Computed values

Crystal & Case & Functional & Remark & Segregation energy from its most stable site in bulk Ru (negative if bound) (most stable site) [eV] \\
\hline
Mg-doped (10-12)[1-210] symmetric tilt grain boundary in hcp Ru & 1.46 solute atoms per nm² & r2SCAN & this method missed its lab check & -0.59 \\